{"compound": "Hf2ZrCP", "space_group": "R3m", "method": "PET-MAD-S 1.6 (machine-learned potential)", "remark": "without LO-TO splitting", "top zone-centre optical mode [cm^-1]": 506}
{"compound": "Co2NiAl4", "space_group": "Cm", "method": "DFT-r2SCAN", "magnetization M [μB per atom]": 0.21}